In3Ga2Sn3 (Immm, No. 71) | r²SCAN | ΔH_f 0.13 eV atom⁻¹
Zr6Al2P (P-62m, No. 189) | r²SCAN | ΔH_f -0.67 eV atom⁻¹
Y2Nb4Al3C3 (C2/c, No. 15) | r²SCAN | distance between the nearest niobium and carbon atoms 2.16 angstrom | distance between the nearest yttrium and carbon atoms 2.50 angstrom | d_NN(Al–Al) 2.81 angstrom
Cu6Ag (I4/mmm, No. 139) | r²SCAN | L* 86 | a* 2 | b* 7 | colour coordinate C* (CIELAB) 7